First-principles data

Within HSE06 (partly with r²SCAN force constants) + T-matrix and Boltzmann transport, a Bi_Zn center in B4 zinc oxide (charge +1, no free-carrier scattering, 1e20 defects/cm³) (remark: the same calculation in r2SCAN missed its lab check on dopants that give free carriers; the defect's scattering is probably a little low; the longest shear waves are probably too slow) is found to have an average inverse relaxation time for phonon-defect scattering at 0.5 THz (force-constant change ΔK only) of 0.42 ns⁻¹ and an average inverse relaxation time for phonon-defect scattering at 1 THz (force-constant change ΔK only) of 6.4 ns⁻¹.
Within PBEsol (partly with r²SCAN force constants) + T-matrix and Boltzmann transport, an As_Hf center in monoclinic hafnium oxide (charge -1, no free-carrier scattering, 1e20 defects/cm³) (remark: the same calculation in r2SCAN missed its lab check on dopants that give free carriers; the defect's scattering is probably a little low; the host's anharmonic force constants fit less well than usual) is found to have an average inverse relaxation time for phonon-defect scattering at 1.5 THz (force-constant change ΔK only) of 1.3 ns⁻¹, an average inverse relaxation time for phonon-defect scattering at 2 THz (force-constant change ΔK only) of 6.9 ns⁻¹, an average inverse relaxation time for phonon-defect scattering at 3 THz (force-constant change ΔK only) of 55 ns⁻¹, an average inverse relaxation time for phonon-defect scattering at 4 THz (force-constant change ΔK only) of 47 ns⁻¹, an average inverse relaxation time for phonon-defect scattering at 6 THz (force-constant change ΔK only) of 47 ns⁻¹ and an average inverse relaxation time for phonon-defect scattering at 8 THz (force-constant change ΔK only) of 61 ns⁻¹.
Within PBEsol (partly with r²SCAN force constants) + T-matrix and Boltzmann transport, a Cl_As center in cubic boron arsenide (neutral, 2 unpaired electrons, 1e20 defects/cm³) (remark: the same calculation in r2SCAN missed its lab check; leaves out scattering by the defect's spin or reorientation; from a small supercell, whose images affect the defect strongly) is found to have an average inverse relaxation time for phonon-defect scattering at 1.5 THz (force-constant change ΔK only) of 0.87 ns⁻¹, an average inverse relaxation time for phonon-defect scattering at 2 THz (force-constant change ΔK only) of 25 ns⁻¹, an average inverse relaxation time for phonon-defect scattering at 3 THz (force-constant change ΔK only) of 44 ns⁻¹, an average inverse relaxation time for phonon-defect scattering at 4 THz (force-constant change ΔK only) of 97 ns⁻¹, an average inverse relaxation time for phonon-defect scattering at 6 THz (force-constant change ΔK only) of 59 ns⁻¹ and an average inverse relaxation time for phonon-defect scattering at 8 THz (force-constant change ΔK only) of 63 ns⁻¹.
Within r²SCAN + T-matrix and Boltzmann transport, S on O's site in MgO (Fm-3m) (neutral, 1e20 defects/cm³) (remark: this method missed its lab check) is found to have an average inverse relaxation time for phonon-defect scattering at 2 THz (force-constant change ΔK only) of 0.11 ns⁻¹, an average inverse relaxation time for phonon-defect scattering at 3 THz (force-constant change ΔK only) of 0.78 ns⁻¹, an average inverse relaxation time for phonon-defect scattering at 4 THz (force-constant change ΔK only) of 3.5 ns⁻¹, an average inverse relaxation time for phonon-defect scattering at 6 THz (force-constant change ΔK only) of 46 ns⁻¹, an average inverse relaxation time for phonon-defect scattering at 8 THz (force-constant change ΔK only) of 210 ns⁻¹ and an average inverse relaxation time for phonon-defect scattering at 12 THz (force-constant change ΔK only) of 190 ns⁻¹.
An Al_C center in 4H-silicon carbide (4H polytype, hexagonal (h) C site, charge +1, 2 unpaired electrons, no free-carrier scattering, 1e20 defects/cm³) was studied in PBEsol (partly with r²SCAN force constants) + T-matrix and Boltzmann transport (remark: the same calculation in r2SCAN missed its lab check on dopants that give free carriers; the defect's scattering is probably a little low; leaves out scattering by the defect's spin or reorientation; from a small supercell, whose images affect the defect strongly; sensitive to a small gap between the defect's levels), where its average inverse relaxation time for phonon-defect scattering at 2 THz (force-constant change ΔK only) equals 1.3 ns⁻¹, its average inverse relaxation time for phonon-defect scattering at 3 THz (force-constant change ΔK only) equals 8.0 ns⁻¹, its average inverse relaxation time for phonon-defect scattering at 4 THz (force-constant change ΔK only) equals 42 ns⁻¹, its average inverse relaxation time for phonon-defect scattering at 6 THz (force-constant change ΔK only) equals 250 ns⁻¹, its average inverse relaxation time for phonon-defect scattering at 8 THz (force-constant change ΔK only) equals 220 ns⁻¹ and its average inverse relaxation time for phonon-defect scattering at 12 THz (force-constant change ΔK only) equals 130 ns⁻¹.
Within r²SCAN + T-matrix and Boltzmann transport, Cl on P's site in zinc-blende GaP (F-43m) (charge +2, no free-carrier scattering, 1e20 defects/cm³) (remark: this method missed its lab check on dopants that give free carriers; the defect's scattering is probably a little low) is found to have an average inverse relaxation time for phonon-defect scattering at 0.5 THz (force-constant change ΔK only) of 0.027 ns⁻¹, an average inverse relaxation time for phonon-defect scattering at 1 THz (force-constant change ΔK only) of 0.55 ns⁻¹, an average inverse relaxation time for phonon-defect scattering at 1.5 THz (force-constant change ΔK only) of 4.7 ns⁻¹, an average inverse relaxation time for phonon-defect scattering at 2 THz (force-constant change ΔK only) of 48 ns⁻¹ and an average inverse relaxation time for phonon-defect scattering at 3 THz (force-constant change ΔK only) of 47 ns⁻¹.
A Cu_In center in bixbyite indium oxide (S6-symmetric In site, charge +2, no free-carrier scattering, 1e20 defects/cm³) was studied in PBEsol (partly with r²SCAN force constants) + T-matrix and Boltzmann transport (remark: the same calculation in r2SCAN missed its lab check on dopants that give free carriers; the defect's scattering is probably a little low; sensitive to a small gap between the defect's levels), where its average inverse relaxation time for phonon-defect scattering at 0.5 THz (force-constant change ΔK only) equals 0.067 ns⁻¹, its average inverse relaxation time for phonon-defect scattering at 1 THz (force-constant change ΔK only) equals 0.83 ns⁻¹, its average inverse relaxation time for phonon-defect scattering at 1.5 THz (force-constant change ΔK only) equals 3.1 ns⁻¹, its average inverse relaxation time for phonon-defect scattering at 2 THz (force-constant change ΔK only) equals 7.9 ns⁻¹, its average inverse relaxation time for phonon-defect scattering at 3 THz (force-constant change ΔK only) equals 42 ns⁻¹ and its average inverse relaxation time for phonon-defect scattering at 4 THz (force-constant change ΔK only) equals 63 ns⁻¹.
H on C's site in C (Fd-3m) (charge -1, 2 unpaired electrons, H relaxed off the site, no free-carrier scattering, 1e20 defects/cm³) was studied in PBEsol (partly with r²SCAN force constants) + T-matrix and Boltzmann transport (remark: the same calculation in r2SCAN missed its lab check on dopants that give free carriers; leaves out scattering by the defect's spin or reorientation; from a small supercell, whose images affect the defect strongly), where its average inverse relaxation time for phonon-defect scattering at 4 THz (force-constant change ΔK only) equals 0.38 ns⁻¹, its average inverse relaxation time for phonon-defect scattering at 6 THz (force-constant change ΔK only) equals 2.6 ns⁻¹, its average inverse relaxation time for phonon-defect scattering at 8 THz (force-constant change ΔK only) equals 38 ns⁻¹, its average inverse relaxation time for phonon-defect scattering at 12 THz (force-constant change ΔK only) equals 56 ns⁻¹, its average inverse relaxation time for phonon-defect scattering at 16 THz (force-constant change ΔK only) equals 140 ns⁻¹ and its average inverse relaxation time for phonon-defect scattering at 24 THz (force-constant change ΔK only) equals 93 ns⁻¹.
Within r²SCAN + T-matrix and Boltzmann transport, interstitial F in BN (F-43m) (charge -1, no free-carrier scattering, 1e20 defects/cm³) (remark: this method missed its lab check on dopants that give free carriers; the defect's scattering is probably a little low) is found to have an average inverse relaxation time for phonon-defect scattering at 3 THz (force-constant change ΔK only) of 0.55 ns⁻¹, an average inverse relaxation time for phonon-defect scattering at 4 THz (force-constant change ΔK only) of 1.8 ns⁻¹, an average inverse relaxation time for phonon-defect scattering at 6 THz (force-constant change ΔK only) of 11 ns⁻¹, an average inverse relaxation time for phonon-defect scattering at 8 THz (force-constant change ΔK only) of 39 ns⁻¹, an average inverse relaxation time for phonon-defect scattering at 12 THz (force-constant change ΔK only) of 300 ns⁻¹ and an average inverse relaxation time for phonon-defect scattering at 16 THz (force-constant change ΔK only) of 210 ns⁻¹.
A Zn_Al center in 2H-aluminum nitride (charge -1, no free-carrier scattering, 1e20 defects/cm³) was studied in r²SCAN + T-matrix and Boltzmann transport (remark: this method missed its lab check on dopants that give free carriers; the defect's scattering is probably a little low), where its average inverse relaxation time for phonon-defect scattering at 2 THz (force-constant change ΔK only) equals 0.073 ns⁻¹, its average inverse relaxation time for phonon-defect scattering at 3 THz (force-constant change ΔK only) equals 0.39 ns⁻¹, its average inverse relaxation time for phonon-defect scattering at 4 THz (force-constant change ΔK only) equals 1.4 ns⁻¹, its average inverse relaxation time for phonon-defect scattering at 6 THz (force-constant change ΔK only) equals 22 ns⁻¹, its average inverse relaxation time for phonon-defect scattering at 8 THz (force-constant change ΔK only) equals 70 ns⁻¹ and its average inverse relaxation time for phonon-defect scattering at 12 THz (force-constant change ΔK only) equals 63 ns⁻¹.
A Pb_Ge center in diamond-cubic germanium (Fd-3m, No. 227) (neutral, 1e20 defects/cm³) was studied in r²SCAN + T-matrix and Boltzmann transport (remark: this method missed its lab check), where its average inverse relaxation time for phonon-defect scattering at 0.5 THz (force-constant change ΔK only) equals 0.0050 ns⁻¹, its average inverse relaxation time for phonon-defect scattering at 1 THz (force-constant change ΔK only) equals 0.090 ns⁻¹, its average inverse relaxation time for phonon-defect scattering at 1.5 THz (force-constant change ΔK only) equals 0.96 ns⁻¹, its average inverse relaxation time for phonon-defect scattering at 2 THz (force-constant change ΔK only) equals 35 ns⁻¹, its average inverse relaxation time for phonon-defect scattering at 3 THz (force-constant change ΔK only) equals 24 ns⁻¹ and its average inverse relaxation time for phonon-defect scattering at 4 THz (force-constant change ΔK only) equals 4.0 ns⁻¹.
Within r²SCAN + T-matrix and Boltzmann transport, interstitial H in zinc-blende InAs (F-43m) (charge +1, no free-carrier scattering, 1e20 defects/cm³) (remark: this method missed its lab check on dopants that give free carriers; the defect's scattering is probably a little low; the host's gap nearly or wholly closes in this functional; rough, as an atom is too loosely held to be harmonic) is found to have an average inverse relaxation time for phonon-defect scattering at 0.5 THz (force-constant change ΔK only) of 0.30 ns⁻¹, an average inverse relaxation time for phonon-defect scattering at 1 THz (force-constant change ΔK only) of 26 ns⁻¹, an average inverse relaxation time for phonon-defect scattering at 1.5 THz (force-constant change ΔK only) of 45 ns⁻¹ and an average inverse relaxation time for phonon-defect scattering at 2 THz (force-constant change ΔK only) of 30 ns⁻¹.
Au on In's site in zinc-blende InP (F-43m) (charge -2, no free-carrier scattering, 1e20 defects/cm³) was studied in PBEsol (partly with r²SCAN force constants) + T-matrix and Boltzmann transport (remark: the same calculation in r2SCAN missed its lab check on dopants that give free carriers; the defect's scattering is probably a little low), where its average inverse relaxation time for phonon-defect scattering at 0.5 THz (force-constant change ΔK only) equals 0.021 ns⁻¹, its average inverse relaxation time for phonon-defect scattering at 1 THz (force-constant change ΔK only) equals 1.1 ns⁻¹, its average inverse relaxation time for phonon-defect scattering at 1.5 THz (force-constant change ΔK only) equals 51 ns⁻¹, its average inverse relaxation time for phonon-defect scattering at 2 THz (force-constant change ΔK only) equals 40 ns⁻¹ and its average inverse relaxation time for phonon-defect scattering at 3 THz (force-constant change ΔK only) equals 4.0 ns⁻¹.
Within r²SCAN + T-matrix and Boltzmann transport, a C_O center in corundum (alumina) (charge -2, no free-carrier scattering, 1e20 defects/cm³) (remark: this method missed its lab check on dopants that give free carriers; the defect's scattering is probably a little low; the change in the bonds probably reaches beyond the atoms calculated) is found to have an average inverse relaxation time for phonon-defect scattering at 2 THz (force-constant change ΔK only) of 0.42 ns⁻¹, an average inverse relaxation time for phonon-defect scattering at 3 THz (force-constant change ΔK only) of 2.1 ns⁻¹, an average inverse relaxation time for phonon-defect scattering at 4 THz (force-constant change ΔK only) of 7.6 ns⁻¹, an average inverse relaxation time for phonon-defect scattering at 6 THz (force-constant change ΔK only) of 110 ns⁻¹, an average inverse relaxation time for phonon-defect scattering at 8 THz (force-constant change ΔK only) of 150 ns⁻¹ and an average inverse relaxation time for phonon-defect scattering at 12 THz (force-constant change ΔK only) of 170 ns⁻¹.
Sn on Al's site in zinc-blende AlAs (F-43m) (charge +1, no free-carrier scattering, 1e20 defects/cm³) was studied in HSE06 (partly with r²SCAN force constants) + T-matrix and Boltzmann transport (remark: the same calculation in r2SCAN missed its lab check on dopants that give free carriers; the defect's scattering is probably a little low), where its average inverse relaxation time for phonon-defect scattering at 0.5 THz (force-constant change ΔK only) equals 0.00070 ns⁻¹, its average inverse relaxation time for phonon-defect scattering at 1 THz (force-constant change ΔK only) equals 0.022 ns⁻¹, its average inverse relaxation time for phonon-defect scattering at 1.5 THz (force-constant change ΔK only) equals 0.16 ns⁻¹, its average inverse relaxation time for phonon-defect scattering at 2 THz (force-constant change ΔK only) equals 0.78 ns⁻¹, its average inverse relaxation time for phonon-defect scattering at 3 THz (force-constant change ΔK only) equals 15 ns⁻¹ and its average inverse relaxation time for phonon-defect scattering at 4 THz (force-constant change ΔK only) equals 6.0 ns⁻¹.
A W_Zn center in indium gallium zinc oxide (R3m, No. 160) (ordered model, charge +4, no free-carrier scattering, 1e20 defects/cm³) was studied in HSE06 (partly with r²SCAN force constants) + T-matrix and Boltzmann transport (remark: the same calculation in r2SCAN missed its lab check on dopants that give free carriers; the defect's scattering is probably a little low; the real, disordered material conducts heat much less well), where its average inverse relaxation time for phonon-defect scattering at 0.5 THz (force-constant change ΔK only) equals 0.10 ns⁻¹, its average inverse relaxation time for phonon-defect scattering at 1 THz (force-constant change ΔK only) equals 1.6 ns⁻¹, its average inverse relaxation time for phonon-defect scattering at 1.5 THz (force-constant change ΔK only) equals 10 ns⁻¹, its average inverse relaxation time for phonon-defect scattering at 2 THz (force-constant change ΔK only) equals 64 ns⁻¹, its average inverse relaxation time for phonon-defect scattering at 3 THz (force-constant change ΔK only) equals 100 ns⁻¹ and its average inverse relaxation time for phonon-defect scattering at 4 THz (force-constant change ΔK only) equals 140 ns⁻¹.
Mg on In's site in wurtzite InN (P63mc) (charge -1, no free-carrier scattering, 1e20 defects/cm³) was studied in PBEsol (partly with r²SCAN force constants) + T-matrix and Boltzmann transport (remark: the same calculation in r2SCAN missed its lab check on dopants that give free carriers; the defect's scattering is probably a little low; the host's gap nearly or wholly closes in this functional), where its average inverse relaxation time for phonon-defect scattering at 0.5 THz (force-constant change ΔK only) equals 0.0026 ns⁻¹, its average inverse relaxation time for phonon-defect scattering at 1 THz (force-constant change ΔK only) equals 0.048 ns⁻¹, its average inverse relaxation time for phonon-defect scattering at 1.5 THz (force-constant change ΔK only) equals 0.26 ns⁻¹, its average inverse relaxation time for phonon-defect scattering at 2 THz (force-constant change ΔK only) equals 0.92 ns⁻¹, its average inverse relaxation time for phonon-defect scattering at 3 THz (force-constant change ΔK only) equals 7.3 ns⁻¹ and its average inverse relaxation time for phonon-defect scattering at 4 THz (force-constant change ΔK only) equals 6.2 ns⁻¹.
A H_i center in zincblende boron phosphide (charge +1, no free-carrier scattering, 1e20 defects/cm³) was studied in r²SCAN + T-matrix and Boltzmann transport (remark: this method missed its lab check on dopants that give free carriers; rough, as an atom is too loosely held to be harmonic; its structure depends on the supercell's size), where its average inverse relaxation time for phonon-defect scattering at 1.5 THz (force-constant change ΔK only) equals 0.060 ns⁻¹, its average inverse relaxation time for phonon-defect scattering at 2 THz (force-constant change ΔK only) equals 0.21 ns⁻¹, its average inverse relaxation time for phonon-defect scattering at 3 THz (force-constant change ΔK only) equals 1.4 ns⁻¹, its average inverse relaxation time for phonon-defect scattering at 4 THz (force-constant change ΔK only) equals 10 ns⁻¹, its average inverse relaxation time for phonon-defect scattering at 6 THz (force-constant change ΔK only) equals 110 ns⁻¹ and its average inverse relaxation time for phonon-defect scattering at 8 THz (force-constant change ΔK only) equals 70 ns⁻¹.
A Ge_Si center in beta-silicon nitride (charge -2, Ge relaxed off the site, like an interstitial beside a vacancy, no free-carrier scattering, 1e20 defects/cm³) was studied in PBEsol (partly with r²SCAN force constants) + T-matrix and Boltzmann transport (remark: the same calculation in r2SCAN missed its lab check on dopants that give free carriers; the defect's scattering is probably a little low; this method makes the pure crystal's conductivity far too high), where its average inverse relaxation time for phonon-defect scattering at 2 THz (force-constant change ΔK only) equals 1.0 ns⁻¹, its average inverse relaxation time for phonon-defect scattering at 3 THz (force-constant change ΔK only) equals 11 ns⁻¹, its average inverse relaxation time for phonon-defect scattering at 4 THz (force-constant change ΔK only) equals 14 ns⁻¹, its average inverse relaxation time for phonon-defect scattering at 6 THz (force-constant change ΔK only) equals 170 ns⁻¹, its average inverse relaxation time for phonon-defect scattering at 8 THz (force-constant change ΔK only) equals 170 ns⁻¹ and its average inverse relaxation time for phonon-defect scattering at 12 THz (force-constant change ΔK only) equals 140 ns⁻¹.
Within HSE06 (partly with r²SCAN force constants) + T-matrix and Boltzmann transport, a F_P center in zincblende aluminum phosphide (F-43m, No. 216) (charge +2, F relaxed off the site, no free-carrier scattering, 1e20 defects/cm³) (remark: the same calculation in r2SCAN missed its lab check on dopants that give free carriers; the defect's scattering is probably a little low) is found to have an average inverse relaxation time for phonon-defect scattering at 1 THz (force-constant change ΔK only) of 0.41 ns⁻¹, an average inverse relaxation time for phonon-defect scattering at 1.5 THz (force-constant change ΔK only) of 2.6 ns⁻¹, an average inverse relaxation time for phonon-defect scattering at 2 THz (force-constant change ΔK only) of 11 ns⁻¹, an average inverse relaxation time for phonon-defect scattering at 3 THz (force-constant change ΔK only) of 140 ns⁻¹, an average inverse relaxation time for phonon-defect scattering at 4 THz (force-constant change ΔK only) of 130 ns⁻¹ and an average inverse relaxation time for phonon-defect scattering at 6 THz (force-constant change ΔK only) of 130 ns⁻¹.
Ca on Si's site in zinc-blende GeSi (F-43m) (ordered model, neutral, Ca relaxed off the site, 1e20 defects/cm³) was studied in r²SCAN + T-matrix and Boltzmann transport (remark: this method missed its lab check; rough, as its electronic state depends on the k-points; the real, disordered material conducts heat much less well; rough, as an atom is too loosely held to be harmonic; sensitive to a small gap between the defect's levels), where its average inverse relaxation time for phonon-defect scattering at 0.5 THz (force-constant change ΔK only) equals 0.097 ns⁻¹, its average inverse relaxation time for phonon-defect scattering at 1 THz (force-constant change ΔK only) equals 3.3 ns⁻¹, its average inverse relaxation time for phonon-defect scattering at 1.5 THz (force-constant change ΔK only) equals 13 ns⁻¹, its average inverse relaxation time for phonon-defect scattering at 2 THz (force-constant change ΔK only) equals 140 ns⁻¹, its average inverse relaxation time for phonon-defect scattering at 3 THz (force-constant change ΔK only) equals 140 ns⁻¹ and its average inverse relaxation time for phonon-defect scattering at 4 THz (force-constant change ΔK only) equals 120 ns⁻¹.
Within PBEsol (partly with r²SCAN force constants) + T-matrix and Boltzmann transport, a Li_Sn center in cassiterite (tin dioxide) (charge -3, no free-carrier scattering, 1e20 defects/cm³) (remark: the same calculation in r2SCAN missed its lab check on dopants that give free carriers; the defect's scattering is probably a little low) is found to have an average inverse relaxation time for phonon-defect scattering at 1.5 THz (force-constant change ΔK only) of 8.0 ns⁻¹, an average inverse relaxation time for phonon-defect scattering at 2 THz (force-constant change ΔK only) of 110 ns⁻¹, an average inverse relaxation time for phonon-defect scattering at 3 THz (force-constant change ΔK only) of 91 ns⁻¹, an average inverse relaxation time for phonon-defect scattering at 4 THz (force-constant change ΔK only) of 110 ns⁻¹, an average inverse relaxation time for phonon-defect scattering at 6 THz (force-constant change ΔK only) of 150 ns⁻¹ and an average inverse relaxation time for phonon-defect scattering at 8 THz (force-constant change ΔK only) of 110 ns⁻¹.
Within PBEsol (partly with r²SCAN force constants) + T-matrix and Boltzmann transport, a Mg_Zr center in monoclinic zirconia (P2_1/c, No. 14) (charge -2, no free-carrier scattering, 1e20 defects/cm³) (remark: the same calculation in r2SCAN missed its lab check on dopants that give free carriers; the defect's scattering is probably a little low; the host's anharmonic force constants fit less well than usual) is found to have an average inverse relaxation time for phonon-defect scattering at 1.5 THz (force-constant change ΔK only) of 5.0 ns⁻¹, an average inverse relaxation time for phonon-defect scattering at 2 THz (force-constant change ΔK only) of 23 ns⁻¹, an average inverse relaxation time for phonon-defect scattering at 3 THz (force-constant change ΔK only) of 110 ns⁻¹, an average inverse relaxation time for phonon-defect scattering at 4 THz (force-constant change ΔK only) of 110 ns⁻¹, an average inverse relaxation time for phonon-defect scattering at 6 THz (force-constant change ΔK only) of 100 ns⁻¹ and an average inverse relaxation time for phonon-defect scattering at 8 THz (force-constant change ΔK only) of 120 ns⁻¹.
A Zn_Ga center in zincblende gallium arsenide (F-43m, No. 216) (charge -1, no free-carrier scattering, 1e20 defects/cm³) was studied in r²SCAN + T-matrix and Boltzmann transport (remark: this method missed its lab check on dopants that give free carriers; the defect's scattering is probably a little low; the change in the bonds probably reaches beyond the atoms calculated), where its average inverse relaxation time for phonon-defect scattering at 0.5 THz (force-constant change ΔK only) equals 0.0030 ns⁻¹, its average inverse relaxation time for phonon-defect scattering at 1 THz (force-constant change ΔK only) equals 0.058 ns⁻¹, its average inverse relaxation time for phonon-defect scattering at 1.5 THz (force-constant change ΔK only) equals 0.57 ns⁻¹, its average inverse relaxation time for phonon-defect scattering at 2 THz (force-constant change ΔK only) equals 5.9 ns⁻¹, its average inverse relaxation time for phonon-defect scattering at 3 THz (force-constant change ΔK only) equals 12 ns⁻¹ and its average inverse relaxation time for phonon-defect scattering at 4 THz (force-constant change ΔK only) equals 0.57 ns⁻¹.